First-principles data

Sc3Au2CuZn3 (P-62m), (10-10) surface, 6.1 Å film
functional: r2SCAN
DOS within ~0.2 eV of E_F: 0.852 states/eV per atom

ZrVAg (P4/nmm)
functional: HSE06
DOS within ~0.2 eV of E_F: 0.654 states/eV per atom

(112̄0) Hf₃ZrC₂N₂ surface (R3m), 6.5 Å film
functional: PBEsol
DOS within ~0.2 eV of E_F: 0.493 states/eV per atom

(112̄0) SrCaNiZn surface (R3m), 8.3 Å film
functional: AM05
remark: doubtful
DOS within ~0.2 eV of E_F: 0.509 states/eV per atom

(100) Mg₂Pd₂In₃ surface (C2/m), 9.1 Å film
functional: r2SCAN+SOC
DOS within ~0.2 eV of E_F: 0.367 states/eV per atom

(110) In₂SbTe surface (P4/mmm), 6.1 Å film
functional: MS-B86bl
DOS within ~0.2 eV of E_F: 0.355 states/eV per atom

(110) LaRhP surface (I4₁md), 7.2 Å film
functional: HSE06
DOS within ~0.2 eV of E_F: 0.327 states/eV per atom

Pd₂CuIn (I4/mmm)
functional: r2SCAN
DOS within ~0.2 eV of E_F: 0.237 states/eV per atom
mean Fermi velocity ⟨v_F⟩: 10.69 10⁵ m/s

YCoAl₂, thin (001)-oriented layer, about 14 Å thick, with Ge for the outermost Al
functional: r2SCAN
DOS within ~0.2 eV of E_F: 0.652 states/eV per atom

(110) RhPt₃ surface (P4/mmm), 7.8 Å film
functional: PBEsol
remark: doubtful
DOS within ~0.2 eV of E_F: 1.807 states/eV per atom

(112̄0) LaIrAs₂ surface (R3̄m), 4.1 Å film
functional: PBEsol
DOS within ~0.2 eV of E_F: 0.810 states/eV per atom

(112̄0) Ti₂GeN surface (R3̄m), 4.5 Å film
functional: r2SCAN+SOC
DOS within ~0.2 eV of E_F: 0.717 states/eV per atom